compound & space group & system & theory & enthalpy of solution of C substituting for N [eV] & ΔH_sol(C on N site) at saturation [eV] & relaxation volume of C on the N site [Å³] \\
\hline
magnesium tantalum nitride MgTa2N3 & P63/mcm & isolated C solute atom & r2SCAN meta-GGA & -0.69 & 0.38 & 2.1 \\